DFT results

Crystal & Symmetry & System & Theory & Remark & Result \\
\hline
α-cristobalite SiO$_2$(101) slab with 4.9 single Si–OH groups per square nanometer of surface & - & reaction Y-O-H* + TiCl4 → Y-O-TiCl3* + HCl (next cycle's ligand exchange; following O-H* + YCp3 → O-Y(C5H5)2* + CpH and then O-Y(C5H5)2* + H2O → O-Y(C5H5)(OH)* + CpH and then O-Y(C5H5)(OH)* + H2O → O-Y(OH)2* + CpH; the grafted Y is bonded to three O and one OH of the surface), slab area 1.63 nm² per cell & r2SCAN+rVV10 & a surface group had already gained or lost an atom, unlike in the equation; the starting fragment isn't quite the equation's & slab HOMO energy vs. vacuum before reaction -6.86 eV; slab LUMO energy relative to vacuum before the reaction step -1.23 eV; outward dipole change Δμ per cell (TS − initial surface) -0.42 e Å \\
monoclinic hafnia & P2$_1$/c & La substitutional on Hf neighboring a Si substitutional on Hf, charge 0, spin 1/2, about C1 symmetry, nucleus: Si with 5 O at 1.67 to 1.84 Å, part of the defect, 2.99 Å from the atom with the most spin & PBEsol on HSE06 geometries & a lower, rearranged state exists & net unpaired spin inside the atomic Voronoi polyhedron -0.002 electrons \\